crystal; symmetry; system; theory; vacuum work function [eV]; measured
(1 3 1)-oriented LaNi₂Si surface; Cmcm, no. 63; ISPIN = 1; r²SCAN; 3.54; -
(1 0 0)-oriented L10 PtZn surface; P4/mmm, no. 123; -; r²SCAN; 4.34; -
(0001)-oriented Nb₄Au surface; R3̄m, no. 166; -; r²SCAN; 4.32; -
(1 0 3)-oriented LaMn₂Ge₂ surface; I4/mmm, no. 139; -; r²SCAN; 3.65; -
(1 1 1)-oriented Nb₃Ir surface; Pm3̄n, no. 223; -; r²SCAN; 3.81; -
(1 1 2̄)-oriented ordered Hf₀.₅Ti₂.₅C₂ surface; C2/m, no. 12; -; GGA-PBEsol; 3.87; -
(1 0 0)-oriented Fe₅Ga₃Ge₂ surface; P2₁, no. 4; -; r²SCAN; 4.29; -
Sc5S2; C2/c; (201) surface; r²SCAN+rVV10; 3.35; -
(0 0 1)-oriented Ti₅Te surface; C2/m, no. 12; -; GGA-PBEsol; 3.80; -
Ge5Se6; C2/m; (10-1) surface; r²SCAN; 5.01; -
(1 1 0)-oriented Nd₂ScSi₂ surface; P4/mbm, no. 127; -; r²SCAN; 2.89; -
(0 1 0)-oriented Th₂Zn₂In surface; Cmmm, no. 65; -; r²SCAN; 4.07; -
(1 3 1)-oriented gallium-I surface; -; -; r²SCAN; 4.49; Ga (α-Ga, Cmce): work function = 4.35 eV
(101̄0)-oriented hexagonal PtPb surface; -; -; r²SCAN; 4.10; -
Sr3Pt2Ga; Cmcm; (021) surface; r²SCAN; 2.62; -
Zr6ON; R-3; (01-12) surface; r²SCAN; 3.61; -
(1 1 4)-oriented Fe₇Ga surface; I4/mmm, no. 139; -; r²SCAN; 4.76; -
Zr5Ge2Bi2; Cmce; (100) surface; r²SCAN; 4.41; -
(101̄0)-oriented Ti₆Zn₂N surface; P3̄m1, no. 164; -; r²SCAN; 4.17; -
MnCoB3; Cmcm; (170) surface; r²SCAN; 4.92; -
(1 1 1)-oriented LaIr₂As₂ surface; P4/nmm, no. 129; -; r²SCAN+rVV10; 4.26; -
(1 1 1̄)-oriented Sr₈Mn₂FeN₈ surface; C2/m, no. 12; -; r²SCAN; 2.32; -
(0 1 0)-oriented Ta₃O₂ surface; Aem2, no. 39; -; r²SCAN; 3.93; -
(0 0 1)-oriented LiNi₄O₅ surface; I4/m, no. 87; -; r²SCAN; 4.54; -